Computed values

## e + ReOBr → O + ReBr+ + 2e (dissociative ionization, gas phase)
ωB97M-V//ωB97X-D3(BJ) results
remark: not checked against measurements; includes a large, rough spin-orbit shift
reaction threshold energy from thermochemistry at 0 K: 14.35 eV

## gas-phase dissociative ionization e⁻ + SnMe3(NEt2) → SnMe2(NEt2) + CH3⁺ + 2 e⁻
PBE0-D3(BJ)//ωB97X-D3(BJ) results
remark: not checked against measurements
reaction threshold energy from thermochemistry at 0 K: 12.70 eV

## gas-phase reaction e + VH$_2$ → VH + H⁺ + 2e
B2GP-PLYP-D3(BJ)//ωB97X-D3(BJ) results
remark: not checked against measurements
reaction threshold energy from thermochemistry at 0 K: 16.00 eV

## gas-phase reaction e + SnH$_2$(OH) → SnH(OH) + H⁺ + 2e
ωB97M-V//ωB97X-D3(BJ) results
remark: not checked against measurements
reaction threshold energy from thermochemistry at 0 K: 14.96 eV